Crystal	Symmetry	System	Theory	Remark	¹⁷⁷Hf Fermi contact hyperfine interaction [MHz]	Dipolar ¹⁷⁷Hf hyperfine coupling constant T (A∥ = a_iso + 2T) [MHz]
monoclinic hafnium dioxide	P2_1/c, monoclinic	substitutional P on the O site (P_O), charge 0, spin 1/2, on the O site with 3 Hf at a mean 2.08 Å, about C1 symmetry, nucleus: Hf with 6 O at 2.03 to 2.24 Å and 1 P at 2.75 Å, 2.75 Å from the atom with the most spin	PBEsol on HSE06 geometries	this charge is never the stable one; the isotropic part lacks core polarization	20.7	2.86